Calculated properties

[GGA-PBEsol] ordered Hg0.25Zn0.25Cd0.5S (Amm2): bulk modulus B = 64 GPa
[HISS] TlAl3Au4Ti4 (P-43m): bulk modulus B = 135 GPa
[PET-MAD-S 1.6 (machine-learned potential)] Ag2Cu3Sc (R3m): bulk modulus B = 92 GPa
[r²SCAN] TaNb3Ni2Si4 (Cm): bulk modulus B = 220 GPa
[MACE-MPA-0 (machine-learned potential)] Ni6InGaN (F-43m): bulk modulus B = 155 GPa
[GGA-PBEsol] Zr4MoGa3 (I4/mcm): bulk modulus B = 136 GPa
[PET-OMat-S (machine-learned potential)] MnTi4Se8 (F-43m): bulk modulus B = 47 GPa
[PET-MAD-S 1.6 (machine-learned potential)] VNbTi4Si4 (P4/m): bulk modulus B = 148 GPa